Calculated properties

Zr2Ti3C5 (R-3m), neutral Ti vacancy (site 2 of 2), 40-atom cell, from the pure elements
functional: DFT (PBEsol)
formation energy E_f: 9.50 eV

CrAg7 (Fm-3m), neutral Ag-on-Cr antisite, 32-atom cell, Cr-rich
functional: r2SCAN+rVV10
remark: doubtful: it includes the strain energy of another functional's geometry
formation energy E_f: -0.88 eV

Au9Ag2Sn (#123), neutral Sn antisite on the Ag site, 24 atoms per supercell, pure elements as reference
functional: DFT (PBEsol)
remark: doubtful
formation energy E_f: 0.00 eV

Hf2TiSe3Te3 (#156), neutral Se monovacancy (site 3 of 3), 36 atoms per supercell, pure elements as reference
functional: PET-OMat-S (machine-learned potential)
remark: doubtful: it includes the strain energy of another functional's geometry
formation energy E_f: 3.47 eV

SrGaSi (I41md), neutral Sr vacancy, 30-atom cell, from the pure elements
functional: AM05
remark: doubtful: it includes the strain energy of another functional's geometry
formation energy E_f: 3.35 eV

SrIn4Ga3 (P4/mmm), neutral In-on-Ga antisite (8-fold site), 32-atom cell, from the pure elements
functional: HSE06 hybrid DFT
remark: doubtful: it includes the strain energy of another functional's geometry
formation energy E_f: 0.26 eV

In2NAs (P1), neutral N vacancy (site 2 of 3), 24-atom cell, from the pure elements
functional: SOGGA11
remark: doubtful: it includes the strain energy of another functional's geometry
formation energy E_f: 0.47 eV

Ge6SSe3Te2 (P3m1), neutral Te vacancy (site 2 of 2), 36-atom cell, from the pure elements
functional: MS2
formation energy E_f: 2.27 eV

CaRhGe2 (#12), neutral Ge monovacancy (site 3 of 3), 32 atoms per supercell, pure elements as reference
functional: DFT (PBEsol)
formation energy E_f: 1.96 eV

Cu3AlTe4 (#121), neutral Cu monovacancy (site 1 of 2), 32 atoms per supercell, pure elements as reference
functional: r2SCAN+SOC
remark: doubtful: it includes the strain energy of another functional's geometry
formation energy E_f: 0.90 eV

YSc3Al2N6 (#12), neutral Al antisite on the Sc site (site 2 of 2), 36 atoms per supercell, pure elements as reference
functional: optB86b-vdW
remark: doubtful: it includes the strain energy of another functional's geometry
formation energy E_f: 2.04 eV

CaNi4AsP2 (#123), neutral P antisite on the As site, 32 atoms per supercell, pure elements as reference
functional: HSE06 hybrid DFT
remark: doubtful: it includes the strain energy of another functional's geometry
formation energy E_f: -0.55 eV